Ba5Cr5O14 [P-3m1], W at the Cr position (site 3 of 3), 1 out of 5
functional: GGA-PBEsol
remark: not the ground state
substitution energy E_sub: 1.00 eV

CaZrP2 [R-3m], Sc at the Zr position, 1 out of 7
functional: HSE
remark: doubtful: it includes the strain energy of another functional's geometry
substitution energy E_sub: 0.41 eV

Zr2Ni2Ag [P4/mbm], Co at the Ni position, 1 out of 12
functional: r²SCAN
substitution energy E_sub: 0.51 eV

CaSc2In3 [P4/mmm], Ba at the Ca position, 1 out of 4
functional: r²SCAN
substitution energy E_sub: 0.39 eV